compound  system  functional  remark  ⁷¹Ga quadrupolar coupling constant C_Q [MHz]
amorphous oxide of Ga and Zn in the atomic ratio 5:1  Ga atom (bonded to 4 O; 3.14 Å from the defect) at an O vacancy with one H 2.2 Å away (charge -1; as H on metal; the missing O was bonded to 2 Ga and 1 Zn; the metals nearest to the vacant site are Ga at 1.6 Å, Ga at 1.7 Å, Zn at 2.4 Å, Ga at 3.0 Å and Ga at 3.1 Å)  LAK on r2SCAN geometries  such values missed their lab check; a learned potential made the glass; metals trap two of the electrons  -12.5